DFT results

1. diamond cubic Si, Ni_i-Al_Si associate, overall spin moment 1 μB when the defect charge is 0, 0 μB when it is -1: DD-r2SCAN (remark: such barriers missed their lab check, and real ones can be far lower) hole capture barrier from Marcus theory (initial charge state -1) 0.63 eV
2. α-cristobalite SiO2(101) slab bearing 4.9 single silanols (≡Si-OH) per square nanometer of surface, band of the O-H stretch of OH bonded to Hf (the 2nd highest in wavenumber of 3 such; one mode per cell) at the reacting site before the step Hf-O-H* + GaMe3 → Hf-O-GaMe2* + CH4 (earlier: HfCl4 binds at O-H and loses Cl as HCl, then H2O replaces the grafted group's Cl with OH, releasing HCl (three times)), simulation cell of 1.6 nm²: rev-vdW-DF2 (remark: not checked against measurements) per-cell infrared absorption intensity for light polarized normal to the surface 0.6 km/mol
3. wurtzite GaN (P63mc), B on Ga's site next to interstitial Be, charge 0, C1 but nearly Cs symmetry, local vibrational mode: the 12th highest of 13, in a phonon gap: r²SCAN fraction of the mode's kinetic energy on one N atom 1.43 Å from the defect B atom 0.35, proportion of the vibrational mode's kinetic energy localised on the beryllium of the defect 0.17, fraction of the mode's kinetic energy on one N atom 1.65 Å from the defect Be atom 0.10, proportion of the vibrational mode's kinetic energy localised on the boron of the defect 0.06
4. C vacancy with added 2 H near the interface of nitrided SiO2 on the polar faces of 4H-SiC, depth 3.8 Å into 4H-SiC measured from interface 1, the (0001) Si face of 4H-SiC facing nitrided SiO2: HISS (remark: one site in one model; not checked against measurements) total binding energy with respect to 2 isolated H atoms (positive = stable), with the charge state held at +2 4.92 eV, total binding energy with respect to 2 isolated H atoms (positive = stable), with the charge state held at +1 4.92 eV, total binding energy with respect to 2 isolated H atoms (positive = stable), with the charge state held at 0 4.96 eV, total binding energy with respect to 2 isolated H atoms (positive = stable), with the charge state held at -1 4.62 eV, total binding energy with respect to 2 isolated H atoms (positive = stable), with the charge state held at -2 4.03 eV, binding energy (positive if bound) relative to 2 free H atoms (Fermi level at the VBM of 4H-SiC) 4.92 eV
5. 2H-WS2 (P63/mmc) substitutionally doped with osmium to 7.7×10²⁰ cm⁻³ (4.17% of the tungsten sites), bulk, neutral dopants in a periodic supercell, pristine r2SCAN+rVV10 lattice constants, C2v site symmetry, SOC neglected: HSE06 on r2SCAN+rVV10 geometries (remark: not checked against measurements) doping-induced shift of the fourth-lowest level in the CB-edge splitting 0.031 eV, spectral-weight fraction of the fourth-lowest CBM-derived level 17 %, shift on doping of the fifth-lowest level into which the conduction band edge splits 0.336 eV, spectral weight of the fifth-lowest level into which the conduction band edge splits 9 %
6. amorphous In-Ga-O with In:Ga = 3:1, Ga atom (bonded to 4 O; 3.90 Å from the defect) at an O vacancy with one H 3.6 Å away (charge -1; as H on metal; the missing O was bonded to 3 In and 1 Ga; the metals nearest to the vacant site are Ga at 1.3 Å, In at 1.7 Å, In at 2.6 Å, In at 2.6 Å and In at 3.7 Å): HSE06 on r2SCAN geometries (remark: such values missed their lab check; a learned potential made the glass; metals trap two of the electrons, and in HSE06 such forms are almost never as stable as charge +1) ⁷¹Ga QCC (C_Q) -14.8 MHz
7. gas-phase ligand metathesis of allyldicarbonyl(cyclopentadienyl)molybdenum with SiH2Cl2 giving dicarbonyl(cyclopentadienyl)hydridomolybdenum and SiHCl2CH2CHCH2: transition-state theory with Eckart tunneling on r2SCAN-D4//ωB97X-D3(BJ) (remark: not checked against measurements; part of the path wasn't followed, so the barrier may be higher) log10 of the bimolecular rate constant in cm³/(molecule·s) at 100 °C (high-pressure limit) -36.0, log10 of the bimolecular rate constant in cm³/(molecule·s) at 200 °C (high-pressure limit) -31.7, log10 of the bimolecular rate constant in cm³/(molecule·s) at 300 °C (high-pressure limit) -28.9, log10 of the bimolecular rate constant in cm³/(molecule·s) at 400 °C (high-pressure limit) -26.8
8. bare Cu2O(111), Si atom (in SiH3; bonded to 3 H, and to 3 Cu of the surface) of reacted Si2H6 (split into SiH3 (on Cu and O) and SiH3 (on Cu)), coverage 0.81 per nm²: HSE06 ΔSCF on r2SCAN+rVV10 geometries (remark: not checked against measurements; another termination may be more stable; the surface is metastable, as it has a lower form; includes a rearrangement of the slab; other products may be lower) Si 2p3/2 core-electron binding energy shift (ΔCEBE) relative to Si bound to 3 H and Si in an isolated Si2H6 molecule -1.03 eV
9. a single Au adatom on bare InAs(110): transition-state theory on r2SCAN+rVV10 (remark: this method missed its lab check on barriers; the adatom is metastable, as it's lower once it enters or rearranges the surface; the program warned about an electronic state) jump rate per path along the easiest diffusion direction at 25 °C 8.7e+09 s⁻¹, jump rate per path along the easiest diffusion direction at 100 °C 2.3e+10 s⁻¹
10. amorphous In-Ga-Zn-O (In:Ga:Zn = 2:1:3), Zn atom (bonded to 4 O; 3.23 Å from the defect) at interstitial H (charge +1; as a hydroxyl; nearest metals In at 2.5 Å, In at 2.7 Å, In at 2.8 Å, Zn at 2.9 Å and Zn at 3.1 Å): HSE06 on r2SCAN geometries (remark: such values missed their lab check; a learned potential made the glass) ⁶⁷Zn C_Q 27.0 MHz
11. monoclinic ZrO2, Ta_Zr-Sc_Zr associate, charge -1, spin 1/2, about C1 symmetry, nucleus: Ta with 7 O at 2.02 to 2.24 Å, part of the defect and with the most spin: r2SCAN on HSE06 geometries (remark: transition-metal guests' couplings missed their lab check; the orbital term is left out, and may be large; the isotropic part lacks core polarization; in a test radical the isotropic part was over 25% off the all-electron value) ¹⁸¹Ta anisotropic hyperfine parameter b (A∥ = a + 2b) 53.4 MHz
12. the reaction SiF2N(CH3)2* → N(CH3)2* + SiF2* on Si-terminated Mo5Si3(110): rev-vdW-DF2 (remark: not checked against measurements) surface reaction energy ΔE, each adsorbate in its own cell -0.24 eV